First-principles data

HSE gives zinc hexathiohypodiphosphate (Zn2P2S6) (C2/m, no. 12) a calculated direct band gap of 3.60 eV.
HSE gives Sr2TeCl2 (P-3m1, no. 164) a calculated direct band gap of 4.19 eV.
HSE predicts that gallium(I) tetrachloroaluminate (GaAlCl4) (I-42m, no. 121) has a calculated direct band gap of 5.07 eV.
HSE gives rubidium lead oxide (Rb2PbO3) (Cmc21, no. 36) a calculated direct band gap of 2.82 eV.
r²SCAN gives Sr4GeS5 (P21/m, no. 11) a calculated direct band gap of 1.05 eV.
HSE gives lutetium indium fluoride (LuIn2F9) (C2/c, no. 15) a calculated direct band gap of 7.47 eV.
r²SCAN+rVV10 predicts that SbO5P (C2/c, no. 15) has a calculated direct band gap of 3.77 eV.
HSE gives barium metaantimonate (BaSb2O6) (P-31m, no. 162) a calculated direct band gap of 4.94 eV.
HSE predicts that α-diarsenic tritelluride has a calculated direct band gap of 0.80 eV. Measurements on As2Te3 (C2/m) find a band gap of 1.0 eV (298 K).
DFT-LDA gives AuI2Cl (P-421m) a calculated direct band gap of 0.69 eV.
r²SCAN+rVV10 gives Li7CBr3 (P6/mmm, no. 191) a calculated direct band gap of 0.80 eV.
HSE predicts that cadmium orthosilicate (Cd2SiO4) (I-42m, no. 121) has a calculated direct band gap of 4.08 eV, a volumetric mass density of 4.87 g cm⁻³ and an energy above the convex hull of competing phases of 8 meV atom⁻¹.
r²SCAN gives Rb2NbVO6 (C2221) a calculated direct band gap of 3.41 eV.
HSE predicts that strontium tin selenide (SrSn2Se3) (P-3m1, no. 164) has a calculated direct band gap of 0.79 eV.
HSE gives RaPb2F6 (I4/mmm) a calculated direct band gap of 5.99 eV, a calculated band-gap energy (incl. SOC) of 5.02 eV, a volumetric mass density of 7.36 g cm⁻³ and an energy above the convex hull of competing phases of 15 meV atom⁻¹.
r²SCAN+rVV10 gives NaPaKr2Cl6 (P312) a calculated direct band gap of 3.10 eV.
r²SCAN+rVV10 predicts that potassium mercury selenide (K2Hg5Se6) (P1, no. 1) has a calculated direct band gap of 0.98 eV.
HSE predicts that sodium titanium oxide (Na2TiO3) (C2/c, no. 15) has a calculated direct band gap of 5.38 eV.
HSE gives barium strontium iodide (Ba2SrI6) (P-62m, no. 189) a calculated direct band gap of 3.70 eV.
HSE predicts that AuAgI2Cl2 (C2/c, no. 15) has a calculated direct band gap of 1.73 eV.
r²SCAN predicts that thulium scandium telluride (Tm3ScTe6) (C2/m, no. 12) (remark: 4f levels left out) has a calculated direct band gap of 1.34 eV.
HSE gives BaPo(BO3)2 (R-3) a calculated direct band gap of 4.72 eV.
HSE predicts that ZnSO4 (Pnma) has a calculated direct band gap of 6.32 eV.
r²SCAN gives AgC2O2 (C2/m, no. 12) a calculated direct band gap of 1.26 eV.
HSE predicts that Tl5Se2I (I4/mcm, no. 140) has a calculated direct band gap of 1.03 eV.
HSE gives Al4Sb2O9 (P-3) a calculated direct band gap of 4.98 eV and a calculated band-gap energy (incl. SOC) of 4.29 eV.
HSE gives lithium strontium phosphide (Li4SrP2) (R-3m, no. 166) a calculated direct band gap of 2.48 eV, a volumetric mass density of 2.39 g cm⁻³ and an energy above the convex hull of competing phases of -14 meV atom⁻¹.
HSE gives cesium silver yttrium fluoride (Cs2AgYF6) (Fm-3m, no. 225) a calculated direct band gap of 5.62 eV, a volumetric mass density of 4.73 g cm⁻³ and an energy above the convex hull of competing phases of -10 meV atom⁻¹.
HSE gives ZrPI (Pmmn, no. 59) a calculated direct band gap of 0.65 eV.
HSE predicts that dizinc titanate (Zn2TiO4) (Cc, no. 9) has a calculated direct band gap of 3.77 eV. Measurements on Zn2TiO4 (cubic inverse spinel, Fd-3m) find an optical gap of 3.44 eV (direct Tauc plot, phase assigned within multiphase powder, diffuse reflectance Tauc plot).
HSE gives magnesium zinc arsenide (Mg2ZnAs2) (P3m1, no. 156) a calculated direct band gap of 1.32 eV, a volumetric mass density of 4.34 g cm⁻³ and an energy above the convex hull of competing phases of 6 meV atom⁻¹.
HSE predicts that Sc2K2Se3S (P21/m, no. 11) has a calculated direct band gap of 2.32 eV.